[hybrid DFT (HSE06)] La2Y2PtCu3 in Cm (remark: doubtful: it includes the strain energy of another functional's geometry): total energy minus that of the Pmm2 configuration in which 75% of pairs are unlike = -1.656 meV/atom